First-principles data

crystal & symmetry & case & theory & remark & result \\
\hline
Ga DB (As_2O back-bonded) near Al$_{2}$O$_{3}$/In$_{0.5}$Ga$_{0.5}$As(001) with cation termination & - & 0.5 Å into the In0.5Ga0.5As from interface 2, the lower cation-terminated (001) face of In0.5Ga0.5As against Al2O3, total charge 0, reaction: among the atoms of Ga• + HF, a step that breaks In-As, In-F, Al-O and O-H and forms Ga-F, In-H and Al-F & hybrid DFT (HSE06) & one path at one site in one model; a more direct path may be much lower; not checked against measurements & energy of the transition state relative to the neutral dangling bond alone and HF in the gas 0.44 eV \\
monoclinic HfO2 & P21/c & interstitial Li, in its lowest form at each charge & DD-r2SCAN & not checked against measurements & relaxation volume (charge +1, Fermi level at the valence band top) 2.2 Å³; relaxation volume (charge +1, Fermi level at the conduction band bottom) 3.4 Å³; slope of the formation energy with tensile biaxial strain in the (001) plane (charge +1, Fermi level at the valence band top) -31 meV/%; slope of the formation energy with tensile strain under uniaxial stress along [100] (charge +1, Fermi level at the valence band top) -2 meV/% \\
gas-phase DI process e⁻ + Mo(CO)(NH$_{3}$) → 2e⁻ + Mo(CO)⁺ + NH$_{3}$ & - & - & r2SCAN-D4//ωB97X-D3(BJ) & not checked against measurements & thermochemical threshold energy at 0 K 7.78 eV \\
sublimation Cu2(C7H12N3)2(s) → Cu2(C7H12N3)2(g) (C7H12N3 has SMILES C1CN=C2[N-]CCCN2C1) & - & molecular solid, P21/c, 2 f.u. per primitive cell & PBE0-D4//rev-vdW-DF2 & the same calculation in rev-vdW-DF2 missed its lab check on differences between like compounds & static sublimation energy (no vibrations) 161.7 kJ/mol; sublimation enthalpy at 298 K 159.4 kJ/mol; D4 dispersion part of the static sublimation energy 166.9 kJ/mol \\
amorphous TiO$_{2}$ surface bearing 4.1 OH groups per nm² & - & reaction Hacac → acac* + H* (by O-H scission; Hacac = acetylacetone (enol)), in-plane cell area 1.46 nm² & rev-vdW-DF2//r2SCAN+rVV10 & not checked against measurements; one patch of a glass that a learned potential made & reaction energy (from the separated reactants to the adsorbed products) -1.09 eV \\
CH$_{3}$CH(CH$_{3}$)O* → CH$_{3}$C(CH$_{3}$)O* + H* on Ni(111) & - & - & RPBE//rev-vdW-DF2 & not checked against measurements & reaction energy (each species adsorbed separately) 0.52 eV \\
cyclo[C(CCH$_{2}$)CHCH(O)CHCH]* + O* → cyclo[C(CCH)CHCH(O)CHCH]* + OH* on Ru(10-11) & - & - & RPBE//rev-vdW-DF2 & - & activation barrier from the separately adsorbed reactants 1.49 eV \\
Ca-substituted wurtzite ZnO (41.7% cation-site substitution) & - & zero pressure, one Zn$_{28}$Ca$_{20}$O$_{48}$ SQS & DFT (r2SCAN) & the same calculation in r2SCAN+rVV10 missed its lab check & optical permittivity perpendicular to c 3.72; optical permittivity along c 3.70 \\
alpha-Al$_{2}$O$_{3}$ & R-3c, no. 167 & substitutional arsenic on the aluminum site, q = -1, S = 1/2, approximately C3 symmetry & DD-PBE0 on HSE06 geometries & - & net spin on all the Al atoms 0.02 electrons; net spin on all the As atoms 0.66 electrons; net spin on all the O atoms 0.33 electrons \\
Ge (Fd-3m) with B on 1.85% of the Ge sites (8.1×10²⁰ cm⁻³) & - & periodic array of neutral dopants, at the undoped r2SCAN lattice, no spin-orbit coupling, conduction band edge taken at L & DFT (r2SCAN) & not checked against measurements & number of free holes per dopant 1 \\
the aqueous conversion of [B(HO2)(OH)3]⁻ (tetrahedral, singlet, ligand bound by 1 O, protonated at O) to [B(O2)(OH)2]⁻ (tetrahedral, singlet, ligand bound by 2 O) & - & balanced by liquid water; ligand, in any protonation state: peroxide & PBE0-D3(BJ)/SMD//B3LYP-D4 with no outer waters & not checked against measurements & standard Gibbs energy change at 25 °C 13.5 kJ/mol \\
gas-phase negative ion formation via e⁻ + SOCl$_{2}$ → SCl$_{2}$⁻ + O & - & - & CCSD(T)//ωB97X-D3(BJ) & not checked against measurements & thermochemical threshold energy at 0 K 2.31 eV \\